PBE gives monoclinic BaSb2 in P21/m, monoclinic (+1.5% uniaxial strain parallel to [010]) (remark: doubtful) a D(E) averaged from about 0.2 eV below to about 0.2 eV above EF of 0.146 states/eV per atom.
MS2 gives La3Tl in Pm-3m (+1.2% biaxial strain in the (001) plane) a D(E) averaged from about 0.2 eV below to about 0.2 eV above EF of 1.362 states/eV per atom and an average vF of 2.790 10⁵ m/s.
LDA gives cubic europium hexaboride in Pm-3m, cubic (remark: doubtful) a D(E) averaged from about 0.2 eV below to about 0.2 eV above EF of 0.129 states/eV per atom and a spin polarization around the Fermi energy of 70.30 %.
PBEsol gives tetragonal Bi2Pd (under biaxial strain of +2.4% in the (001) plane) a D(E) averaged from about 0.2 eV below to about 0.2 eV above EF of 0.392 states/eV per atom and an average vF of 8.677 10⁵ m/s.
LDA predicts that orthorhombic TiZrSi4 in Amm2, orthorhombic (in the TiVSi4 lattice) has a D(E) averaged from about 0.2 eV below to about 0.2 eV above EF of 0.207 states/eV per atom.
vdW-DF-cx predicts that orthorhombic Ti3SiO4 in Imm2, orthorhombic has a D(E) averaged from about 0.2 eV below to about 0.2 eV above EF of 0.372 states/eV per atom.
PBE+D3(BJ) gives hexagonal zinc silicon nitride in P-6m2, hexagonal a D(E) averaged from about 0.2 eV below to about 0.2 eV above EF of 0.274 states/eV per atom and an average vF of 5.139 10⁵ m/s.
r2SCAN gives A15 V3Pb a D(E) averaged from about 0.2 eV below to about 0.2 eV above EF of 1.172 states/eV per atom.